Simulation summary

formula	symmetry	system	functional	remark	surface energy γ [J/m2]
Ca$_2$YBiO$_6$	R3, no. 146	(01$\bar{1}$2) slab	r²SCAN	may be polar	1.25
Tl2CdSiTe4	I-42m	(110) surface	r²SCAN+rVV10	-	0.30
Sc$_3$Si	P4$_2$/n, no. 86	(110) slab	r²SCAN	-	1.34
TaW$_3$B$_4$	Pmm2, no. 25	(112) slab	r²SCAN	-	2.95
Ag$_{16}$BiGa$_7$B$_8$S$_{32}$	I$\bar{4}$, no. 82	(100) slab	r²SCAN	perhaps lowered by a distortion	0.70
Mg3Al2	P4132	(221) surface	r²SCAN	-	0.81
SbB3O6	C2	(11-1) surface	r²SCAN	-	0.70
Ca$_2$Pt$_7$AlP$_3$	I$\bar{4}$m2, no. 119	(116) slab	r²SCAN	-	1.09